First-principles data

DFT-r2SCAN run on CaZn11 (I41/amd) finished: shear modulus μ = 55 GPa, modulus of elasticity in tension = 135 GPa
DFT-r2SCAN run on Mo2C (Pbcn), (111) surface finished: workfunction = 3.90 eV [experimental value: Mo2C (phase not stated): work function = 4.74 eV]
the study of adsorption in HSE06 (starting from r2SCAN's structures) run on Zn3(AsO4)2 (P21/c, no. 14), (011) surface finished: HSE06 adsorption energy of OH = 2.09 eV
a hydrogen-like model (on r2SCAN+rVV10's band mass) run on Mg4Se3S (R3m, no. 160), Na interstitial (remark: a hydrogen-like estimate) finished: depth of the donor charge transition level from the CBM = 0.07 eV, depth ΔE of the deepest defect level from the closer of Ec and Ev = 0.07 eV
DFT-r2SCAN run on LiVO3 (R-3) finished: bulk modulus B = 101 GPa
DFT-r2SCAN run on YPd5P (P4/mmm, no. 123) finished: formation energy from the elements = -0.78 eV/atom
DFT-HSE06 run on MgGa2GeN4 (I-42m) finished: calculated minimum direct band gap = 3.47 eV, calculated band gap including spin-orbit coupling = 3.47 eV
the study of doping limits (r2SCAN, against HSE06's band edges) run on CaSnO3 (R-3, no. 148) finished: n-type doping limit (E_CBM − EF) = 0.14 eV, p-type pinning level E_pin − E_VBM = 1.72 eV
r2SCAN+rVV10 run on chalcopyrite ZnSnAs2 (I-42d), (110) surface (remark: on (110), S next to Sn, H to As) finished: dissociation barrier of adsorbed H2S with the functional used in this calculation = 0.11 eV, transition state energy ETS of H2S cleavage (this trial's XC functional) = -0.75 eV, energy of side-by-side H2S dissociation products with the DFT functional chosen for the trial = -1.38 eV
DFT-PBEsol run on Ta11WSi24 (C2, no. 5) finished: formation energy from the elements = -0.56 eV/atom
DFT-r2SCAN run on LaMgRu (C2/m, no. 12) finished: bulk modulus B = 50 GPa
DFT-r2SCAN run on Nb3B2 (P4/mbm), interstitial N finished: excess volume of the cell with one added N atom over the pristine cell = 7.1 Å³, change in total magnetization of the cell upon insertion of one N atom = 0.00 Bohr magnetons